Simulation summary

formula	space group	functional	formation energy [eV per atom]
La4Pd3Sn4	R3	DFT (r2SCAN)	-0.78
Mg6MnO8	Fm-3m	DFT (r2SCAN)	-2.82
monoclinic sodium orthotellurate (Na6TeO6)	P2_1/c, monoclinic	DFT (r2SCAN)	-1.64
orthorhombic DyThNi4	Pmmm, orthorhombic	DFT (r2SCAN)	-0.37